Q: What does RPA@r2SCAN give for Cu₂O (Imma)?
A: The heat of formation is -0.41 eV/atom.
Experimentally, Cu2O (cubic, Pn-3m) has a formation enthalpy of -168.6 kJ/mol.

Task: estimate the HSE06 result for Al4Ta3NbO16 (C2).
Answer: computed minimum direct band gap 4.877 eV

Task: estimate the PET-OMat-S (machine-learned potential) result for Ta₂IrAl₅ (C2/m) (+3.6% uniaxial strain along [010]).
Answer: volume per atom 16.3 Å^3/atom

Q: What does MACE-MPA-0 (machine-learned potential) give for Ni₇Ga (I4/mmm)?
A: The bulk modulus B0 is 188 GPa.

Q: What does HSE06 give for Zr₃Ti₃CN₂ (P31m)?
A: The electronic density of states near the Fermi level (within about 0.2 eV) is 0.422 states/eV per atom, the spin polarization ratio near the Fermi energy is 11.79 % and the largest local spin magnetic moment μ_spin is 0.242 μB.

Q: What does PET-OMat-S+D3(BJ) (machine-learned potential) give for C₁₀H₇Sb₃ (P1̄) (remark: doubtful: it relaxed to a cell whose proportions differ from the given one's by over 8%)?
A: The volume per atom is 14.3 Å^3/atom.

Q: What does HISS give for CdCrSi₄O₁₀ (P4/ncc) (on the lattice of MgCrSi4O10)?
A: The net magnetization is 0.25 μ_B/atom.

Q: What does r2SCAN-L give for TaNi₇ (Fm3̄m) (remark: doubtful)?
A: The spin polarization ratio near the Fermi energy is -53.16 % and the largest local spin magnetic moment μ_spin is 0.814 μB.